Computed values

Ag2BrCl [P4/mmm]
functional: PBEsol
remark: doubtful: it includes the strain energy of another functional's geometry
formation energy referenced to the Fm-3m phases of AgCl and AgBr: 5.720 meV atom⁻¹